With RPBE + harmonic transition-state theory on rescaled r2SCAN geometries and vibrations, we obtain for O migration by the interstitial mechanism in TiB2 (P6/mmm) (in the fastest direction, within the (001) plane) (remark: not checked against measurements; most of the impurity would be trapped at vacancies, so a measured diffusivity would be lower) a log10 of the diffusivity in m²/s (100 °C) of -16.6, a log10 of the diffusivity in m²/s (400 °C) of -12.2, a log10 of the diffusivity in m²/s (800 °C) of -10.2, an activation energy of diffusion (Arrhenius slope at 400 °C) of 0.73 eV and a log10 of the diffusion prefactor D0 in m²/s (400 °C) of -6.7. With r2SCAN+rVV10 + harmonic transition-state theory on rescaled r2SCAN geometries and vibrations, we obtain for I migration by the interstitial mechanism in Al3Sc (Pm-3m) (at rest I takes a site of Al and pushes that atom out) (remark: not checked against measurements; the small cell strains the interstitial, raising its energy; the small cell strains the saddle, raising its energy; most of the impurity would be trapped at vacancies, so a measured diffusivity would be lower) a log10 of the diffusivity in m²/s (100 °C) of -25.2, a log10 of the diffusivity in m²/s (400 °C) of -17.1, a log10 of the diffusivity in m²/s (800 °C) of -13.3, an activation energy of diffusion (Arrhenius slope at 400 °C) of 1.35 eV and a log10 of the diffusion prefactor D0 in m²/s (400 °C) of -6.9. With r2SCAN+rVV10 + harmonic transition-state theory on rescaled r2SCAN geometries and vibrations, we obtain for H migration by the interstitial mechanism in Al (Fm-3m) (no tunneling) (remark: the same calculation in r2SCAN missed its lab check on activation energies) a log10 of the diffusivity in m²/s (100 °C) of -9.1, a log10 of the diffusivity in m²/s (400 °C) of -7.9, a log10 of the diffusivity in m²/s (800 °C) of -7.4, an activation energy of diffusion (Arrhenius slope at 400 °C) of 0.19 eV and a log10 of the diffusion prefactor D0 in m²/s (400 °C) of -6.5. Calculations on an added fluorine atom in amorphous WSi2 (over-barrier hopping only, averaged over simulation cells) with PBEsol + harmonic transition-state theory on rescaled r2SCAN geometries and vibrations (remark: not checked against measurements; a cell of the glass isn't fully settled; a most stable site has a host atom moved to another place, and a lower one may have been missed; an unconverged hop may be higher; for H in metallic glasses such barriers are mostly above the measured ones; a learned potential made the glass; may be off by several orders of magnitude) yield a log10 of the diffusivity in m²/s (25 °C) of -43.7, a log10 of the diffusivity in m²/s (100 °C) of -36.3 and a log10 of the diffusivity in m²/s (400 °C) of -23.2. With r2SCAN + harmonic transition-state theory, we obtain for interstitial Br (Br_{i}) diffusion in Mo (Im-3m) (remark: not checked against measurements; the small cell strains the interstitial, raising its energy; the small cell strains the saddle, raising its energy; rough, as the barrier is comparable to kT; most of the impurity would be trapped at vacancies, so a measured diffusivity would be lower) a log10 of the diffusivity in m²/s (100 °C) of -8.5, a log10 of the diffusivity in m²/s (400 °C) of -8.3, a log10 of the diffusivity in m²/s (800 °C) of -8.2, an activation energy of diffusion (Arrhenius slope at 400 °C) of 0.04 eV and a log10 of the diffusion prefactor D0 in m²/s (400 °C) of -8.1. With r2SCAN+rVV10 + harmonic transition-state theory on rescaled r2SCAN geometries and vibrations, we obtain for Cl migration by the interstitial mechanism in Mo3Al (Pm-3n) (remark: not checked against measurements; most of the impurity would be trapped at vacancies, so a measured diffusivity would be lower) a log10 of the diffusivity in m²/s (100 °C) of -10.6, a log10 of the diffusivity in m²/s (400 °C) of -8.7, a log10 of the diffusivity in m²/s (800 °C) of -7.9, an activation energy of diffusion (Arrhenius slope at 400 °C) of 0.31 eV and a log10 of the diffusion prefactor D0 in m²/s (400 °C) of -6.4. Calculations on interstitial Br (Br_{i}) diffusion in TiSi2 (Fddd) (slowest diffusion direction [010], axes ordered a ≤ b ≤ c, in the ground state Br occupies the site of a kicked-out Si atom) with r2SCAN + harmonic transition-state theory (remark: not checked against measurements; the small cell strains the saddle, raising its energy; most of the impurity would be trapped at vacancies, so a measured diffusivity would be lower) yield a log10 of the diffusivity in m²/s (100 °C) of -39.4, a log10 of the diffusivity in m²/s (400 °C) of -25.1, a log10 of the diffusivity in m²/s (800 °C) of -18.5, an activation energy of diffusion (Arrhenius slope at 400 °C) of 2.37 eV and a log10 of the diffusion prefactor D0 in m²/s (400 °C) of -7.4. Calculations on interstitial F (F_{i}) diffusion in TiAlN2 (I41/amd) (F on the N site with that atom kicked out in the ground state, along the fastest diffusion direction, [001]) with r2SCAN+rVV10 + harmonic transition-state theory on rescaled r2SCAN geometries and vibrations (remark: not checked against measurements; most of the impurity would be trapped at vacancies, so a measured diffusivity would be lower; reaching this path from the most stable site may cost more) yield a log10 of the diffusivity in m²/s (100 °C) of -19.3, a log10 of the diffusivity in m²/s (400 °C) of -13.8, a log10 of the diffusivity in m²/s (800 °C) of -11.2, an activation energy of diffusion (Arrhenius slope at 400 °C) of 0.92 eV and a log10 of the diffusion prefactor D0 in m²/s (400 °C) of -6.9. With r2SCAN+rVV10 + harmonic transition-state theory on rescaled r2SCAN geometries and vibrations, we obtain for interstitial H (H_{i}) diffusion in TaB2 (P6/mmm) (slowest axis [001], without tunneling correction) (remark: not checked against measurements; the real crystal is probably full of vacancies, unlike this ideal one; most of the impurity would be trapped at vacancies, so a measured diffusivity would be lower) a log10 of the diffusivity in m²/s (100 °C) of -21.9, a log10 of the diffusivity in m²/s (400 °C) of -14.7, a log10 of the diffusivity in m²/s (800 °C) of -11.3, an activation energy of diffusion (Arrhenius slope at 400 °C) of 1.20 eV and a log10 of the diffusion prefactor D0 in m²/s (400 °C) of -5.7. With r2SCAN+rVV10 + harmonic transition-state theory on rescaled r2SCAN geometries and vibrations, we obtain for interstitial Cl (Cl_{i}) diffusion in Ru (P63/mmc) (approximately isotropic, value for the fastest direction) (remark: not checked against measurements; the small cell strains the interstitial, raising its energy; the small cell strains the saddle, raising its energy; most of the impurity would be trapped at vacancies, so a measured diffusivity would be lower) a log10 of the diffusivity in m²/s (100 °C) of -18.6, a log10 of the diffusivity in m²/s (400 °C) of -13.1, a log10 of the diffusivity in m²/s (800 °C) of -10.7, an activation energy of diffusion (Arrhenius slope at 400 °C) of 0.89 eV and a log10 of the diffusion prefactor D0 in m²/s (400 °C) of -6.5. Calculations on interstitial O (O_{i}) diffusion in Ti5Si3 (P63/mcm) (along [001], the fastest diffusion direction) with PBEsol + harmonic transition-state theory on rescaled r2SCAN geometries and vibrations (remark: not checked against measurements) yield a log10 of the diffusivity in m²/s (100 °C) of -41.7, a log10 of the diffusivity in m²/s (400 °C) of -26.0, a log10 of the diffusivity in m²/s (800 °C) of -18.7, an activation energy of diffusion (Arrhenius slope at 400 °C) of 2.61 eV and a log10 of the diffusion prefactor D0 in m²/s (400 °C) of -6.5. With r2SCAN + harmonic transition-state theory, we obtain for interstitial F (F_{i}) diffusion in OsAl (Pm-3m) (remark: not checked against measurements; most of the impurity would be trapped at vacancies, so a measured diffusivity would be lower) a log10 of the diffusivity in m²/s (100 °C) of -13.1, a log10 of the diffusivity in m²/s (400 °C) of -10.4, a log10 of the diffusivity in m²/s (800 °C) of -9.2, an activation energy of diffusion (Arrhenius slope at 400 °C) of 0.44 eV and a log10 of the diffusion prefactor D0 in m²/s (400 °C) of -7.1. Calculations on interstitial Cl (Cl_{i}) diffusion in Ni3Al (Pm-3m) with r2SCAN+rVV10 + harmonic transition-state theory on rescaled r2SCAN geometries and vibrations (remark: not checked against measurements; run without spin, though r2SCAN would give the crystal moments; the small cell strains the interstitial, raising its energy; the small cell strains the saddle, raising its energy; most of the impurity would be trapped at vacancies, so a measured diffusivity would be lower) yield a log10 of the diffusivity in m²/s (100 °C) of -22.9, a log10 of the diffusivity in m²/s (400 °C) of -15.7, a log10 of the diffusivity in m²/s (800 °C) of -12.4, an activation energy of diffusion (Arrhenius slope at 400 °C) of 1.19 eV and a log10 of the diffusion prefactor D0 in m²/s (400 °C) of -6.8. With r2SCAN+rVV10 + harmonic transition-state theory on rescaled r2SCAN geometries and vibrations, we obtain for interstitial He (He_{i}) diffusion in W (Im-3m) (remark: not checked against measurements; rough, as the barrier is comparable to kT; most of the impurity would be trapped at vacancies, so a measured diffusivity would be lower) a log10 of the diffusivity in m²/s (100 °C) of -8.3, a log10 of the diffusivity in m²/s (400 °C) of -7.8, a log10 of the diffusivity in m²/s (800 °C) of -7.6, an activation energy of diffusion (Arrhenius slope at 400 °C) of 0.08 eV and a log10 of the diffusion prefactor D0 in m²/s (400 °C) of -7.2. Calculations on interstitial S (S_{i}) diffusion in NiSi (Pnma) (at rest S takes a site of Ni and pushes that atom out, in the slowest direction, along [100]) with r2SCAN+rVV10 + harmonic transition-state theory on rescaled r2SCAN geometries and vibrations (remark: not checked against measurements; the small cell strains the saddle, raising its energy; the barrier within one plane is at rougher settings; one saddle of the network is mostly a move of host atoms, with an assumed prefactor; an unconverged hop may be higher; a lower path may have been missed; most of the impurity would be trapped at vacancies, so a measured diffusivity would be lower) yield a log10 of the diffusivity in m²/s (100 °C) of -28.0, a log10 of the diffusivity in m²/s (400 °C) of -18.5, a log10 of the diffusivity in m²/s (800 °C) of -14.1, an activation energy of diffusion (Arrhenius slope at 400 °C) of 1.56 eV and a log10 of the diffusion prefactor D0 in m²/s (400 °C) of -6.8. Calculations on interstitial C (C_{i}) diffusion in Ni2Si (Pnma) (slowest axis ∥ [100]) with r2SCAN+rVV10 + harmonic transition-state theory on rescaled r2SCAN geometries and vibrations (remark: not checked against measurements) yield a log10 of the diffusivity in m²/s (100 °C) of -25.6, a log10 of the diffusivity in m²/s (400 °C) of -16.7, a log10 of the diffusivity in m²/s (800 °C) of -12.6, an activation energy of diffusion (Arrhenius slope at 400 °C) of 1.47 eV and a log10 of the diffusion prefactor D0 in m²/s (400 °C) of -5.7. Calculations on interstitial B (B_{i}) diffusion in TiN (Fm-3m) with r2SCAN + harmonic transition-state theory (remark: not checked against measurements; most of the impurity would be trapped at vacancies, so a measured diffusivity would be lower) yield a log10 of the diffusivity in m²/s (100 °C) of -20.7, a log10 of the diffusivity in m²/s (400 °C) of -14.6, a log10 of the diffusivity in m²/s (800 °C) of -11.7, an activation energy of diffusion (Arrhenius slope at 400 °C) of 1.02 eV and a log10 of the diffusion prefactor D0 in m²/s (400 °C) of -6.9. Calculations on interstitial C (C_{i}) diffusion in CuAl2 (I4/mcm) (along [001], the fastest diffusion direction) with PBEsol + harmonic transition-state theory on rescaled r2SCAN geometries and vibrations (remark: not checked against measurements) yield a log10 of the diffusivity in m²/s (100 °C) of -15.2, a log10 of the diffusivity in m²/s (400 °C) of -10.8, a log10 of the diffusivity in m²/s (800 °C) of -8.8, an activation energy of diffusion (Arrhenius slope at 400 °C) of 0.72 eV and a log10 of the diffusion prefactor D0 in m²/s (400 °C) of -5.4. Calculations on interstitial H (H_{i}) diffusion in V2N (P-31m) (quantum tunneling not included, direction of highest diffusivity, lying in the (001) plane) with r2SCAN+rVV10 + harmonic transition-state theory on rescaled r2SCAN geometries and vibrations (remark: not checked against measurements; reaching this path from the most stable site may cost more) yield a log10 of the diffusivity in m²/s (100 °C) of -16.3, a log10 of the diffusivity in m²/s (400 °C) of -11.8, a log10 of the diffusivity in m²/s (800 °C) of -9.8, an activation energy of diffusion (Arrhenius slope at 400 °C) of 0.74 eV and a log10 of the diffusion prefactor D0 in m²/s (400 °C) of -6.3. Calculations on interstitial H (H_{i}) diffusion in MoP (P-6m2) (tunneling neglected, along the fastest direction [001]) with r2SCAN+rVV10 + harmonic transition-state theory on rescaled r2SCAN geometries and vibrations (remark: not checked against measurements) yield a log10 of the diffusivity in m²/s (100 °C) of -24.5, a log10 of the diffusivity in m²/s (400 °C) of -16.2, a log10 of the diffusivity in m²/s (800 °C) of -12.3, an activation energy of diffusion (Arrhenius slope at 400 °C) of 1.40 eV and a log10 of the diffusion prefactor D0 in m²/s (400 °C) of -5.7. Calculations on interstitial H (H_{i}) diffusion in TaN (P-6m2) (tunneling neglected, along the fastest direction [001]) with RPBE + harmonic transition-state theory on rescaled r2SCAN geometries and vibrations (remark: not checked against measurements) yield a log10 of the diffusivity in m²/s (100 °C) of -26.3, a log10 of the diffusivity in m²/s (400 °C) of -16.9, a log10 of the diffusivity in m²/s (800 °C) of -12.5, an activation energy of diffusion (Arrhenius slope at 400 °C) of 1.57 eV and a log10 of the diffusion prefactor D0 in m²/s (400 °C) of -5.2. With PBEsol + harmonic transition-state theory on rescaled RPBE geometries and vibrations, we obtain for interstitial H (H_{i}) diffusion in Co (Fm-3m) (ferromagnetic phase, over-barrier hopping only) (remark: the same calculation in RPBE missed its lab check on activation energies) a log10 of the diffusivity in m²/s (100 °C) of -14.0, a log10 of the diffusivity in m²/s (400 °C) of -10.5, a log10 of the diffusivity in m²/s (800 °C) of -8.9, an activation energy of diffusion (Arrhenius slope at 400 °C) of 0.58 eV and a log10 of the diffusion prefactor D0 in m²/s (400 °C) of -6.2. Calculations on interstitial N (N_{i}) diffusion in Ti (P63/mmc) (slowest axis, ∥ (001) plane) with PBEsol + harmonic transition-state theory on rescaled r2SCAN geometries and vibrations (remark: the same calculation in r2SCAN missed its lab check on diffusivities) yield a log10 of the diffusivity in m²/s (100 °C) of -38.1, a log10 of the diffusivity in m²/s (400 °C) of -23.7, a log10 of the diffusivity in m²/s (800 °C) of -17.1, an activation energy of diffusion (Arrhenius slope at 400 °C) of 2.39 eV and a log10 of the diffusion prefactor D0 in m²/s (400 °C) of -5.9. With RPBE + harmonic transition-state theory on rescaled r2SCAN geometries and vibrations, we obtain for an added chlorine atom in amorphous Ta36Si14N50 (over-barrier hopping only, averaged over simulation cells) (remark: not checked against measurements; a most stable site has a host atom moved to another place, and a lower one may have been missed; the glass itself settled at a site, which makes this unsure; leaves out a cell with no converged saddle; for H in metallic glasses such barriers are mostly above the measured ones; a learned potential made the glass; may be off by several orders of magnitude) a log10 of the diffusivity in m²/s (25 °C) of -73.6, a log10 of the diffusivity in m²/s (100 °C) of -60.2 and a log10 of the diffusivity in m²/s (400 °C) of -36.5.